Formula; System; Functional; Remark; Result
OH-terminated amorphous SiO₂ (4.1 OH nm⁻²); "TiBr4 adsorbed on a full inhibitor layer of (dimethylamino)trimethylsilane (bound by SiMe3(NMe2) + H* → SiC3H9* + C2H7N; 2.8 per nm²), 1.45 nm² cell, gas at 10 Pa"; transition-state theory on optB88-vdW//r2SCAN+rVV10; "not checked against measurements; one patch of a glass that a learned potential made; the slab has a lower form; with estimated vibrations"; log10 of the equilibrium fractional coverage by the intact molecule at 400 °C, ignoring reactions -8.9
bare Cu(111); "reaction Ru(tmm)(CO)3 → Ru(CO)3* + tmm* (Ru(tmm)(CO)3 = tricarbonyl(trimethylenemethane)ruthenium) at a full inhibitor layer of octylphosphonic acid (bound by OctPO3H2 → PC8H18O3* + ½ H2; 5.4 per nm²), 1.48 nm² cell"; rev-vdW-DF2//r2SCAN+rVV10; "not checked against measurements; a structure isn't fully relaxed; a surface atom is drawn up, over an unknown barrier; from a constrained structure, not a true saddle; its electronic state is in doubt; the inhibitors move aside, over an unknown barrier"; "apparent activation energy relative to the separated reactants 4.30 eV; energy barrier with respect to the adsorbed state 4.58 eV; shift of the transition-state energy by the inhibitor, inhibited less uninhibited surface, each at its best site 4.31 eV"
clean TiN (100) facet; "reaction RuO4 → RuO4* (between the inhibitors) at a full inhibitor layer of 1-hexyne (bound by BuCCH → C6H9* + ½ H2; 5.6 per nm²), 1.78 nm² cell"; optB88-vdW//r2SCAN+rVV10; "not checked against measurements; the inhibitors move aside, over an unknown barrier; the top may be a constrained point on the way into the layer"; apparent activation energy relative to the separated reactants -0.57 eV
bare W(110) slab; "tetrakis(dimethylamido)hafnium adsorbed on a full inhibitor layer of tris(dimethylamino)(methyl)silane (bound by SiMe(NMe2)3 → SiC5H15N2* + C2H6N*; 1.3 per nm²), less one molecule per cell,, 1.48 nm² cell, gas at 10 Pa"; transition-state theory on r2SCAN+rVV10; "not checked against measurements; with estimated vibrations"; log10 of the equilibrium fractional coverage by the intact molecule at 250 °C, ignoring reactions 0.0
clean (001) surface of C54-TiSi₂; "reaction C4H9S* + H2O → BuSH + OH* at a full inhibitor layer of butanethiol (bound by BuSH → C4H9S* + H*; 5.1 per nm²), 1.57 nm² cell, gas at 10 Pa"; transition-state theory on rev-vdW-DF2//r2SCAN+rVV10; "r2SCAN+rVV10 missed its lab check on layers' densities and losses; the slab has a lower form"; "Ea for desorption of the gaseous product (Arrhenius, 250 °C) 0.69 eV; log10 of the rate coefficient for desorption of the gaseous product in s⁻¹ at 250 °C 12.0"
bare Co(0001) slab; "reaction [C4H9S]* + CoCp(CO)2 → [C4H9S]Co(C5H5)(CO)* + CO (CoCp(CO)2 = dicarbonyl(cyclopentadienyl)cobalt) at a full inhibitor layer of butanethiol (bound by BuSH → C4H9S* + ½ H2; 6.1 per nm²), 1.47 nm² cell, gas at 10 Pa"; transition-state theory on r2SCAN+rVV10; "not checked against measurements; from a constrained structure, not a true saddle; with estimated vibrations"; "log10 of the frequency factor for reaction of the adsorbed molecule in s⁻¹ at 250 °C 11.6; log10 of the rate constant from the adsorbed state in s⁻¹ at 250 °C -30.6"
hydroxylated monoclinic HfO2(-111), with 2.3 terminal OH and 2.3 bridging OH per nm²; "reaction O-[C3H9Si]* + Ru(EtCp)2 → O-Ru(EtCp)* + [C3H9Si]EtCp (Ru(EtCp)2 = bis(ethylcyclopentadienyl)ruthenium) at a full inhibitor layer of (dimethylamino)trimethylsilane (bound by SiMe3(NMe2) + H* → SiC3H9* + C2H7N; 3.1 per nm²), 1.31 nm² cell"; HSE06-D3(BJ)//r2SCAN+rVV10; "not checked against measurements; from a constrained structure, not a true saddle"; apparent activation energy relative to the separated reactants 5.51 eV
OH-terminated amorphous InGaZnO₄ (6.9 OH nm⁻²); "bis(ethylcyclopentadienyl)ruthenium adsorbed on a full inhibitor layer of aniline (bound by aniline + OH* → C6H6N* + H2O; 4.3 per nm²), less one molecule per cell,, 1.16 nm² cell"; transition-state theory on HSE06-D3(BJ)//r2SCAN+rVV10; "not checked against measurements; crowded by its periodic images; one patch of a glass that a learned potential made; the slab has a lower form; with estimated vibrations"; "kB T² d ln k_des/dT for molecular desorption at 250 °C 0.84 eV; log10 of the rate constant for non-dissociative desorption in s⁻¹ at 150 °C 8.2; log10 of the rate constant for non-dissociative desorption in s⁻¹ at 250 °C 10.2; log10 of the rate constant for non-dissociative desorption in s⁻¹ at 350 °C 11.4"
bare Mo(110) slab; "reaction MoO2Br2 → MoOBr2* + O* at a full inhibitor layer of butanethiol (bound by BuSH → C4H9S* + ½ H2; 5.9 per nm²), 1.54 nm² cell, gas at 10 Pa"; transition-state theory on rev-vdW-DF2//r2SCAN+rVV10; "not checked against measurements; from a constrained structure, not a true saddle; the adsorbed precursor is ionized, so this holds only at about one per cell; the inhibitors move aside, over an unknown barrier; the top may be a constrained point on the way into the layer; with estimated vibrations"; log10 of the rate constant from the adsorbed state in s⁻¹ at 400 °C -6.3
distorted bare cubic TaN(100) surface; reaction Mo(cht)(CO)3 → Mo(cht)(CO)2* + CO* (Mo(cht)(CO)3 = tricarbonyl(cycloheptatriene)molybdenum), 1.54 nm² cell; r2SCAN+rVV10; "this method missed its lab check on barriers; a structure isn't fully relaxed; the ideal slab's distortion is peculiar to this cell"; apparent activation energy relative to the separated reactants -2.15 eV
bare Ru(0001) slab; "tricarbonyl(trimethylenemethane)ruthenium adsorbed on a full inhibitor layer of benzenethiol (bound by PhSH → C6H5S* + ½ H2; 1.9 per nm²), less one molecule per cell,, 1.57 nm² cell, gas at 10 Pa"; transition-state theory on r2SCAN+rVV10; "not checked against measurements; with estimated vibrations"; log10 of the equilibrium fractional coverage by the intact molecule at 250 °C, ignoring reactions 0.0
rutile SnO₂(110) terminated by 4.7 terminal and 4.7 bridging OH groups per nm²; reaction O-H* + MoO2Cl2 → O-MoO2Cl* + HCl, 1.29 nm² cell; optB88-vdW//r2SCAN+rVV10; "r2SCAN+rVV10 missed its lab check on barriers; sensitive to the slab's thickness"; "energy barrier with respect to the adsorbed state 0.72 eV; apparent activation energy relative to the separated reactants -0.14 eV"
bare Pt(111); "reaction MoO2Cl2 → MoO2Cl* + Cl* at a full inhibitor layer of pyridine (bound by pyridine → C5H4N* + ½ H2; 4.2 per nm²), 1.67 nm² cell"; r2SCAN+rVV10; "not checked against measurements; the inhibitors move aside, over an unknown barrier"; reaction energy with the products still adsorbed, referenced to the separated reactants -0.92 eV
model native oxide of W: a-WO₃, 4.1 OH nm⁻²; reaction O-H* + Mo(MeCp)(CO)2(NO) → O-Mo(CO)2(NO)* + MeCpH (Mo(MeCp)(CO)2(NO) = dicarbonyl(methylcyclopentadienyl)(nitrosyl)molybdenum), 1.46 nm² cell; r2SCAN+rVV10; one patch of a glass that a learned potential made; ΔE_ZPE of the transition state with respect to the isolated reactants -0.12 eV
a-Ta₂O₅:OH (4.7 per nm²) with O-Ru(dmpd)* from the O-H* + Ru(dmpd)2 → O-Ru(dmpd)* + Hdmpd step; reaction Ru(dmpd)* + H2 → RuH* + Hdmpd, 1.27 nm² cell, gas at 10 Pa; transition-state theory on rev-vdW-DF2//r2SCAN+rVV10; "not checked against measurements; one patch of a glass that a learned potential made; the precursor's own reaction is doubtful; the product can fall back, so it assumes a further step that takes 1 s; the reference surface relaxed to a lower form; the saddle covers only part of the step; the slab has a lower form"; "lg(r_net / s⁻¹) per site, competing pathways excluded, T = 150 °C -10.4; lg(r_net / s⁻¹) per site, competing pathways excluded, T = 250 °C -10.6; lg(r_net / s⁻¹) per site, competing pathways excluded, T = 350 °C -10.7; lg(r_net / s⁻¹) per site, competing pathways excluded, T = 450 °C -10.7"
unpassivated (010)-oriented NiSi (Pnma axes, with b the smallest lattice constant); "reaction HfCp(NMe2)3 → Hf(C5H5)(NMe2)2* + NMe2* (with further changes of bonds; HfCp(NMe2)3 = (cyclopentadienyl)tris(dimethylamido)hafnium), 1.13 nm² cell"; r2SCAN+rVV10; "not checked against measurements; other bonds change too; the slab has a lower form"; reaction energy with the products still adsorbed, referenced to the separated reactants -2.34 eV
hydroxylated monoclinic ZrO₂ (-111) surface with a bridging OH density of 4.5 nm⁻²; "reaction C2H5O* + H2 → EtOH + H* at a full inhibitor layer of ethanol (bound by EtOH + OH* → C2H5O* + H2O; 4.5 per nm²), 1.33 nm² cell"; ωB97M-V//r2SCAN+rVV10; r2SCAN+rVV10 missed its lab check on layers' densities and losses; "energy barrier with respect to the adsorbed state 1.54 eV; apparent activation energy relative to the separated reactants 1.39 eV; reaction energy with the products still adsorbed, referenced to the separated reactants 0.84 eV; reaction energy including product desorption, relative to the separated reactants 2.07 eV; product desorption energy 1.22 eV"
OH-terminated disordered RuO₂ layer on Ru(0001) at 3.8 OH/nm², modelling native ruthenium oxide; reaction O-H* + Hf(NEtMe)4 → O-Hf(NEtMe)3* + HNEtMe (Hf(NEtMe)4 = tetrakis(ethylmethylamido)hafnium), 1.57 nm² cell; r2SCAN+rVV10; "not checked against measurements; its electronic state is in doubt; one patch of a glass that a learned potential made"; "reaction energy with the products still adsorbed, referenced to the separated reactants -3.26 eV; product desorption energy 1.58 eV"
(0001) surface of β-Si₃N₄ bearing 6.0 chlorine atoms and 6.0 NH groups per square nanometer; reaction N-H* + HfCp(NMe2)3 → N-Hf(C5H5)(NMe2)2* + HNMe2 (HfCp(NMe2)3 = (cyclopentadienyl)tris(dimethylamido)hafnium), 1.50 nm² cell, gas at 10 Pa; transition-state theory on optB88-vdW//r2SCAN+rVV10; "r2SCAN+rVV10 missed its lab check on sticking probabilities; a higher saddle may lie on the way; an unconfirmed saddle; an upper limit; with estimated vibrations"; log10 of the rate constant from the adsorbed state in s⁻¹ at 250 °C -23.8
native oxide of molybdenum, modeled as amorphous MoO₃ with 4.1 OH per nm²; "reaction MoCl5 → MoCl4* + Cl* at a full inhibitor layer of (dimethylamino)trimethylsilane (bound by SiMe3(NMe2) + H* → SiC3H9* + C2H7N; 2.7 per nm²), less one molecule per cell,, 1.46 nm² cell, gas at 10 Pa"; transition-state theory on r2SCAN+rVV10; "not checked against measurements; a structure isn't fully relaxed; a surface atom is drawn up, over an unknown barrier; from a constrained structure, not a true saddle; one patch of a glass that a learned potential made; with estimated vibrations"; "log10 of the frequency factor for reaction of the adsorbed molecule in s⁻¹ at 400 °C 13.2; log10 of the rate constant from the adsorbed state in s⁻¹ at 400 °C 3.0"
Si(110), with one H on each top Si atom; reaction Si-H* + MoOCl4 → Si-(MoOCl4·H)*, 1.25 nm² cell; optB88-vdW//r2SCAN+rVV10; "r2SCAN+rVV10 missed its lab check on barriers; an electron probably moves on adsorption; the path was followed in a higher electronic state"; energy barrier with respect to the adsorbed state 1.17 eV
bare WC(0001), ending in W; "reaction C4H12NSi* → CH3* + C3H9NSi* at a full inhibitor layer of (dimethylamino)trimethylsilane (bound by SiMe3(NMe2) → SiC4H12N* + CH3*; 1.1 per nm²), 0.88 nm² cell"; transition-state theory on r2SCAN+rVV10; "this method missed its lab check on layers' densities and losses; faster ways of decomposing weren't searched; the product can fall back, so it assumes a further step that takes 1 s; the products may lie far above their lowest places; with estimated vibrations"; "lg(r_net / s⁻¹) per site, competing pathways excluded, T = 150 °C -0.3; lg(r_net / s⁻¹) per site, competing pathways excluded, T = 250 °C -0.3; lg(r_net / s⁻¹) per site, competing pathways excluded, T = 350 °C -0.3; lg(r_net / s⁻¹) per site, competing pathways excluded, T = 450 °C -0.3"